Relaxed structures from a DFT study of Ir on Al's site in Ga3AlP4 (P-43m)

They can include metastable forms and reference structures, such as a clean host or a free molecule. Learned potentials proposed many of the starting structures, and made any amorphous part.

A periodic cell (Al5Ga18IrP24, charge -1, net moment 3 μB), relaxed in DD-RSH-CAM:
48
Lattice="-5.4595 -5.4595 5.4595 -5.4595 5.4595 5.4595 -5.4595 0 -10.9189" pbc="T T T"
P -6.817 1.358 -6.837
Al -5.458 0.006 -5.473
Ga -8.203 2.738 -5.492
Ga -8.209 -2.739 -5.445
P -9.586 -4.124 -4.125
P -6.818 -1.349 -4.104
P -9.563 1.373 -4.103
Ga -10.903 -2.739 -2.75
Ga -5.462 -2.717 -2.725
Ga -8.195 0.009 -2.737
Ga -2.713 0.024 -2.718
Ga -10.949 2.737 -2.74
P -6.821 -4.094 -1.355
P -4.085 -1.361 -1.362
P -9.564 -1.348 -1.358
P -12.295 1.356 -1.353
P -6.819 1.368 -1.365
P -9.56 4.099 -1.373
Ga -8.19 -2.716 -0.002
Al -10.932 0.005 0.006
Al -5.449 0.005 -0.008
Ir -0.003 0.001 0.002
Ga -8.191 2.741 -0.002
P -9.559 -4.094 1.353
P -12.294 -1.362 1.36
P -6.816 -1.348 1.356
P -9.561 1.369 1.363
P -4.086 1.357 1.352
P -6.821 4.098 1.37
Ga -10.919 -2.717 2.722
Ga -5.476 -2.739 2.746
Ga -13.665 0.023 2.714
Ga -8.185 0.008 2.734
Ga -2.717 -0.026 2.713
Ga -5.431 2.739 2.738
P -6.792 -4.124 4.122
P -4.102 -1.362 4.1
P -9.561 -1.35 4.101
P -6.818 1.374 4.101
P -4.129 4.127 4.126
Ga -8.169 -2.74 5.44
Al -10.923 0.005 5.471
Al -5.461 -0.003 5.459
Ga -8.178 2.737 5.489
P -6.819 -1.362 6.817
P -9.564 1.357 6.835
P -6.795 4.122 6.795
Ga -8.205 -0.025 8.204

A periodic cell (Al5Ga18IrP24, charge -2, net moment 2 μB), relaxed in DD-RSH-CAM:
48
Lattice="-5.4595 -5.4595 5.4595 -5.4595 5.4595 5.4595 -5.4595 0 -10.9189" pbc="T T T"
P -6.81 1.357 -6.837
Al -5.452 0.011 -5.474
Ga -8.196 2.763 -5.522
Ga -8.239 -2.776 -5.42
P -9.642 -4.2 -4.194
P -6.826 -1.344 -4.114
P -9.569 1.411 -4.107
Ga -10.873 -2.783 -2.788
Ga -8.207 0.024 -2.751
Ga -5.467 -2.702 -2.725
Ga -2.689 0.048 -2.691
Ga -10.985 2.774 -2.749
P -6.828 -4.087 -1.362
P -4.086 -1.352 -1.363
P -14.957 -1.287 -1.408
P -9.569 -1.349 -1.369
P -12.289 1.361 -1.353
P -6.821 1.373 -1.369
P -9.557 4.103 -1.378
Ga -8.19 -2.7 0
Al -10.93 0.007 0.003
Al -5.452 0.005 -0.003
Ga -8.191 2.75 -0.002
P -4.092 1.359 1.35
P -9.554 -4.087 1.362
P -12.294 -1.353 1.361
P -6.812 -1.349 1.37
P -1.417 -1.281 1.401
P -9.559 1.373 1.369
P -6.824 4.101 1.376
Ga -10.916 -2.702 2.723
Ga -13.69 0.047 2.688
Ga -8.175 0.024 2.75
Ga -5.396 2.772 2.745
Ga -5.506 -2.784 2.785
Ga -2.778 -0.027 2.77
P -4.141 -1.383 4.136
P -9.557 -1.344 4.112
P -6.812 1.412 4.107
P -6.738 -4.199 4.192
Ga -8.142 -2.774 5.416
Al -10.93 0.011 5.474
Al -5.461 0.013 5.459
Ga -8.182 2.767 5.52
Ir -5.457 5.282 5.454
P -6.78 -1.384 6.781
P -9.57 1.359 6.834
Ga -8.144 -0.024 8.145

A periodic cell (Al5Ga18IrP24, charge -3, net moment 1 μB), relaxed in DD-RSH-CAM:
48
Lattice="-5.4595 -5.4595 5.4595 -5.4595 5.4595 5.4595 -5.4595 0 -10.9189" pbc="T T T"
P -6.778 -1.241 -9.579
P -6.835 1.352 -6.855
P -9.587 -1.411 -6.78
Ir -10.912 -5.45 -5.459
Al -10.908 -0.004 -5.459
Al -5.47 0.021 -5.499
Ga -8.211 2.793 -5.543
Ga -8.23 -2.803 -5.399
P -9.567 -4.221 -4.112
P -12.229 -1.409 -4.139
P -6.818 -1.332 -4.11
P -9.562 1.419 -4.113
Ga -10.854 -2.801 -2.779
Ga -8.198 0.041 -2.752
Ga -2.722 0.062 -2.75
Ga -10.993 2.787 -2.754
Ga -5.46 -2.685 -2.709
Ga -13.613 -0.084 -2.729
P -9.561 -1.327 -1.367
P -4.065 -1.342 -1.364
P -12.283 1.347 -1.354
P -6.803 1.386 -1.372
P -9.547 4.106 -1.371
P -6.782 -4.063 -1.301
P -15.035 -1.237 -1.33
Ga -8.179 -2.664 0.006
Al -10.925 0.016 0.012
Al -5.43 0.019 -0.006
Ga -8.181 2.753 0.001
P -9.581 -4.065 1.309
P -12.289 -1.346 1.367
P -6.792 -1.321 1.372
P -9.557 1.388 1.379
P -4.071 1.352 1.359
P -6.81 4.1 1.375
Ga -10.9 -2.687 2.716
Ga -2.742 -0.084 2.733
Ga -13.629 0.061 2.75
Ga -5.499 -2.802 2.774
Ga -8.161 0.041 2.755
Ga -5.363 2.788 2.762
P -6.787 -4.214 4.109
P -9.544 -1.33 4.115
P -6.797 1.418 4.117
Ga -8.126 -2.8 5.397
Al -10.893 0.023 5.506
Ga -8.143 2.796 5.545
P -9.517 1.352 6.853

A periodic cell (Al5Ga18IrP24, charge -4), relaxed in DD-RSH-CAM with forces of up to 0.12 eV/Å left:
48
Lattice="-5.4595 -5.4595 5.4595 -5.4595 5.4595 5.4595 -5.4595 0 -10.9189" pbc="T T T"
P -6.795 1.324 -6.889
Ga -8.207 2.741 -5.583
Al -5.435 0.025 -5.511
Ga -8.241 -2.764 -5.395
P -9.612 -4.17 -4.166
P -12.194 4.166 -4.183
P -12.246 -1.384 -4.126
P -6.79 -1.306 -4.112
P -9.563 1.402 -4.117
Ga -10.84 -2.769 -2.793
Ga -8.195 0.042 -2.755
Ga -11.03 2.744 -2.763
Ga -5.454 -2.674 -2.709
Ga -13.674 -0.107 -2.687
Ga -2.671 0.08 -2.708
P -4.041 -1.356 -1.361
P -9.565 -1.3 -1.354
P -6.802 1.398 -1.384
P -9.555 4.092 -1.407
P -6.803 -4.062 -1.327
P -12.32 1.329 -1.332
Ga -8.182 -2.656 -0.006
Ir -16.364 0.005 -0.012
Al -10.946 0.016 0.022
Al -5.42 0.018 -0.037
Ga -8.185 2.766 -0.01
P -9.558 -4.063 1.319
P -12.32 -1.357 1.347
P -6.796 -1.299 1.339
P -4.041 1.33 1.313
P -9.563 1.397 1.369
P -6.808 4.087 1.384
Ga -10.909 -2.676 2.695
Ga -2.684 -0.109 2.665
Ga -8.167 0.043 2.738
Ga -13.684 0.084 2.687
Ga -5.333 2.741 2.742
Ga -5.518 -2.771 2.776
P -6.746 -4.173 4.149
P -4.109 -1.384 4.105
P -9.571 -1.308 4.096
P -6.798 1.403 4.102
Ga -8.117 -2.763 5.375
Al -5.449 -0.018 5.45
Al -10.925 0.024 5.498
Ga -8.15 2.746 5.565
P -9.562 1.329 6.87
P -9.618 -1.299 9.619

A periodic cell (Al5Ga18IrP24, net moment 2 μB), relaxed in DD-RSH-CAM:
48
Lattice="-5.4595 -5.4595 5.4595 -5.4595 5.4595 5.4595 -5.4595 0 -10.9189" pbc="T T T"
P -6.857 1.383 -6.808
Ga -8.207 -2.784 -5.461
Al -5.492 0.002 -5.465
Ga -8.211 2.793 -5.46
P -9.565 -4.212 -4.096
P -6.852 -1.375 -4.108
P -9.57 1.393 -4.113
P -4.117 1.365 -4.121
Ga -2.768 -0.017 -2.767
Ga -10.912 2.792 -2.752
Ga -10.919 -2.779 -2.748
Ga -5.471 -2.729 -2.735
Ga -8.205 0.012 -2.745
P -9.563 -1.374 -1.384
P -4.123 -1.351 -1.366
P -12.264 1.38 -1.395
P -6.821 1.354 -1.367
P -9.553 4.112 -1.343
Ga -8.191 -2.721 -0.001
Al -10.912 0.009 -0.02
Al -5.469 0.005 0.019
Ir -0.001 0 -0.001
Ga -8.189 2.72 -0.001
P -6.824 4.114 1.341
P -12.257 -1.35 1.363
P -6.817 -1.378 1.385
P -1.363 -1.237 1.362
P -9.557 1.356 1.366
P -4.118 1.377 1.389
Ga -5.461 -2.783 2.748
Ga -10.91 -2.728 2.732
Ga -8.175 0.012 2.744
Ga -5.465 2.789 2.745
Ga -13.612 -0.018 2.763
Ga -2.778 0.01 2.772
P -6.822 -4.212 4.101
P -9.532 -1.371 4.105
P -4.12 -1.397 4.121
P -12.266 1.366 4.118
P -6.809 1.393 4.111
Ga -8.176 -2.78 5.455
Al -10.889 0.007 5.462
Al -5.461 0.001 5.459
Ga -8.166 2.795 5.455
P -6.8 -1.397 6.796
P -9.521 1.385 6.809
Ga -8.142 0.007 8.143
P -9.557 -1.244 9.554

A periodic cell (Al5Ga18IrP24, charge -2), relaxed in DD-RSH-CAM:
48
Lattice="-5.4595 -5.4595 5.4595 -5.4595 5.4595 5.4595 -5.4595 0 -10.9189" pbc="T T T"
P -6.825 -1.145 -9.535
P -9.613 -1.442 -6.753
P -6.882 1.384 -6.821
Ir -10.912 -5.438 -5.453
Al -10.912 0.008 -5.453
Al -5.511 0.019 -5.491
Ga -8.227 2.853 -5.508
Ga -8.232 -2.85 -5.41
P -12.21 -1.441 -4.153
P -9.526 -4.299 -4.06
P -6.851 -1.364 -4.116
P -9.572 1.438 -4.112
Ga -10.867 -2.846 -2.771
Ga -13.55 -0.051 -2.787
Ga -8.207 0.039 -2.759
Ga -2.787 0.027 -2.805
Ga -10.969 2.845 -2.763
Ga -5.469 -2.696 -2.715
P -9.563 -1.352 -1.39
P -4.099 -1.333 -1.365
P -14.996 -1.145 -1.367
P -12.251 1.373 -1.387
P -6.811 1.372 -1.366
P -6.759 -4.063 -1.28
P -9.549 4.115 -1.338
Ga -8.183 -2.673 0.008
Al -10.909 0.018 -0.006
Al -5.453 0.016 0.023
Ga -8.182 2.737 0.007
P -9.608 -4.064 1.297
P -6.798 -1.354 1.406
P -12.264 -1.333 1.379
P -9.553 1.374 1.385
P -4.111 1.375 1.401
P -6.814 4.113 1.354
Ga -10.897 -2.698 2.73
Ga -5.493 -2.848 2.783
Ga -2.813 -0.05 2.801
Ga -13.575 0.026 2.818
Ga -8.157 0.038 2.773
Ga -5.393 2.845 2.779
P -6.838 -4.297 4.074
P -9.517 -1.361 4.13
P -6.794 1.439 4.127
Ga -8.132 -2.846 5.418
Al -10.857 0.02 5.507
Ga -8.134 2.855 5.522
P -9.479 1.384 6.833

A periodic cell (Al5Ga18IrP24, charge -1, net moment 1 μB), relaxed in DD-RSH-CAM with forces of up to 0.14 eV/Å left:
48
Lattice="-5.4595 -5.4595 5.4595 -5.4595 5.4595 5.4595 -5.4595 0 -10.9189" pbc="T T T"
P -6.852 1.388 -6.811
Al -5.488 0.015 -5.464
Ga -8.202 2.828 -5.493
Ga -8.237 -2.817 -5.434
P -9.621 -4.272 -4.161
P -12.214 -1.414 -4.161
P -6.858 -1.367 -4.117
P -9.571 1.439 -4.115
Ga -10.887 -2.817 -2.78
Ga -13.531 0.008 -2.837
Ga -8.211 0.033 -2.757
Ga -10.952 2.834 -2.756
Ga -5.473 -2.708 -2.732
Ga -2.734 0.021 -2.737
P -9.565 -1.367 -1.393
P -4.115 -1.335 -1.368
P -14.919 -1.191 -1.446
P -12.259 1.39 -1.391
P -6.819 1.366 -1.364
P -6.81 -4.081 -1.345
P -9.553 4.125 -1.347
Ga -8.19 -2.701 0.002
Al -10.911 0.016 -0.021
Al -5.464 0.012 0.025
Ga -8.188 2.74 0
P -9.57 -4.084 1.349
P -6.823 4.125 1.349
P -6.81 -1.37 1.399
P -12.261 -1.333 1.369
P -1.448 -1.179 1.441
P -9.554 1.368 1.369
P -4.118 1.388 1.392
Ga -10.905 -2.707 2.734
Ga -13.642 0.021 2.738
Ga -5.487 -2.82 2.783
Ga -8.167 0.03 2.76
Ga -2.843 0.006 2.837
Ga -5.425 2.83 2.754
P -9.523 -1.365 4.121
P -6.808 1.439 4.116
P -6.76 -4.271 4.167
P -4.162 -1.413 4.163
Ga -8.141 -2.814 5.433
Al -10.891 0.019 5.467
Al -5.46 0.031 5.46
Ga -8.169 2.833 5.496
Ir -5.453 5.265 5.454
P -9.521 1.39 6.813

A periodic cell (Al5Ga18IrP24, charge +1, atomic moments summing to 0.6 μB), relaxed in r2SCAN:
48
Lattice="-5.4595 -5.4595 5.4595 -5.4595 5.4595 5.4595 -5.4595 0 -10.9189" pbc="T T T"
P -6.831 1.379 -6.825
Ga -8.179 -2.733 -5.498
Al -5.462 0.003 -5.454
Ir -10.921 5.379 -5.454
Ga -8.176 2.754 -5.441
P -9.604 -4.169 -4.195
P -6.838 -1.376 -4.106
P -9.551 1.382 -4.108
P -4.078 1.36 -4.079
Ga -10.936 -2.755 -2.762
Ga -10.889 2.766 -2.755
Ga -8.189 -0.001 -2.739
Ga -2.732 -0.032 -2.718
Ga -5.452 2.721 -2.724
P -9.549 -1.391 -1.393
P -4.125 -1.36 -1.367
P -14.984 -1.269 -1.363
P -12.265 1.388 -1.397
P -6.825 1.358 -1.366
P -9.552 4.109 -1.365
Ga -8.189 -2.742 -0.006
Al -10.904 0.002 -0.028
Al -5.473 0.003 0.023
Ga -8.191 2.723 -0.007
P -12.254 -1.36 1.359
P -6.828 -1.393 1.383
P -1.409 -1.288 1.361
P -9.551 1.358 1.358
P -4.111 1.388 1.392
P -6.83 4.108 1.355
Ga -5.441 -2.753 2.75
Ga -13.644 -0.034 2.709
Ga -8.189 -0.004 2.729
Ga -10.925 2.722 2.714
Ga -5.494 2.766 2.745
Ga -2.774 0.031 2.768
P -9.537 -1.379 4.099
P -4.109 -1.369 4.106
P -12.3 1.361 4.069
P -6.83 1.38 4.1
P -6.763 -4.173 4.18
Al -10.92 -0.001 5.442
Ga -8.209 2.748 5.433
Ga -8.19 -2.741 5.486
Al -5.462 0.012 5.458
P -6.813 -1.369 6.809
P -9.556 1.374 6.815
Ga -8.145 0.038 8.142
